Simulation summary

Within r²SCAN, a neutral Nb vacancy (V<sub>Nb</sub>) in rhombohedral Li<sub>2</sub>TaNbO<sub>6</sub> in R3 (40-atom supercell) is found to have a mean outward shift of the defect site's first shell of neighbours of 0.249 Å and a largest shift of a host atom of 0.664 Å.